## Ni<sub>5</sub>Al<sub>3</sub> (space group Cmmm), off-center O_Ni, the 4e Ni site, with the a axis shorter than b
r2SCAN + defect scattering theory results
remark: not checked against measurements
isotropic average of the dilute-limit defect resistivity per at.%: 31.2 μΩ cm per at.%
dilute-limit defect resistivity per at.% for current along a: 21.6 μΩ cm per at.%
specific residual resistivity along the b axis (dilute limit): 48.1 μΩ cm per at.%
Δρ<sub>0</sub>,c per at.% in the dilute limit: 23.9 μΩ cm per at.%

## AuAl (space group P2<sub>1</sub>/m), Au-site vacancy, 2e Au sublattice, 1st-neighbour Al at 2.59 Å, β = 92°
PBEsol + defect scattering theory results
remark: not checked against measurements
isotropic average of the dilute-limit defect resistivity per at.%: 7.52 μΩ cm per at.%